Task: estimate the HISS result for ordered AlP0.625As0.375 (space group Pm) (remark: doubtful: it includes the strain energy of another functional's geometry).
Answer: configurational energy relative to the ordered Amm2 structure containing 38% unlike pairs -0.307 meV per atom

Q: What does LDA give for Ir1 Ta2 W2 (space group I4/mmm)?
A: The mean atomic volume is 16 Å3/atom.